## Cs₂ReFBr₅ (I4mm, No. 107)
SevenNet-l3i5 (machine-learned potential) results
remark: not the ground state
cell volume per atom: 36.6 Å3/atom

## Ce4Pd8CuPtGa6 (I-42m)
PET-OMat-S (machine-learned potential) results
cell volume per atom: 19.0 Å3/atom